Si(100) 2×1 with both atoms of every dimer bearing one F, etch step (*Si)2(*SiF)Si• + SF6(g) → (*Si)2(*SiF)SiF + SF5(g) (the dangling bond taking F from SF6), 1.18 nm² cell by HSE06-D3(BJ)//r2SCAN+rVV10 with a CCSD(T) cluster correction (remark: not checked against measurements) => adsorption energy before reaction (negative if bound) -0.22 eV, reaction energy (from the separated reactants to the separated products) -1.14 eV
α-quartz SiO$_2$(0001) with 9.7 OH per nm², all in geminal Si(OH)2 pairs, etch step (*O)2SiF2 + HF(g) → (*O)SiF3 + *OH (HF breaking the Si-O back bond), 1.44 nm² cell by RPBE//r2SCAN+rVV10 (remark: not checked against measurements) => adsorption energy before reaction (negative if bound) -0.36 eV, reaction energy (from the separated reactants to the product) 0.28 eV, reaction energy (from the separated reactants to the product, at the best site found) 0.11 eV
2×1-reconstructed clean Ge(001) surface at −3.0% biaxial in-plane strain, reaction SiH4(g) → SiH3* + H* (dissociative adsorption) at the two atoms of one dimer (bare Ge and bare Ge), 2.41 nm² cell by RPBE//r2SCAN+rVV10 (remark: not checked against measurements) => adsorption energy before reaction (negative if bound) 0.10 eV, reaction energy (from the separated reactants to the product) -0.77 eV
β-Si$_3$N$_4$(0001), surface coverage 6.0 NH$_2$ nm⁻² and 6.0 NH nm⁻², reaction N-Hf(C5H5)(NMe2)2* + NH3 → N-Hf(C5H5)(NH2)(NMe2)* + HNMe2 (co-reactant's ligand exchange; following N-H* + HfCp(NMe2)3 → N-Hf(C5H5)(NMe2)2* + HNMe2; the grafted Hf is bonded to one NH of the surface), 1.50 nm² cell by r2SCAN+rVV10 (remark: not checked against measurements) => adsorption energy before reaction (negative if bound) -0.34 eV, reaction energy (from the separated reactants to the separated products) 0.10 eV, reaction energy (from the separated reactants to the separated products, at the best site found) -0.15 eV, reaction energy (from the separated reactants to the adsorbed products, before desorption) 0.04 eV, desorption energy of the gaseous product 0.06 eV
Si$_{0.5}$Ge$_{0.5}$(100)-(2×1) slab with every dimer atom bonded to a single H, etch step (*Ge)SiF3 + HF(g) → *GeH + SiF4(g) (HF breaking the last Si-Ge back bond; once the site has reacted with 2 HF), at a site where one Si atom starts bonded to F at 1.58, F at 1.59, F at 1.59, Ge at 2.37 Å, 1.22 nm² cell by ωB97M-V//r2SCAN+rVV10 (remark: not checked against measurements; one random arrangement of the alloy) => adsorption energy before reaction (negative if bound) -0.26 eV, reaction energy (from the separated reactants to the separated products) -1.29 eV, reaction energy (from the separated reactants to the adsorbed products, before desorption) -1.60 eV, desorption energy of the gaseous product 0.30 eV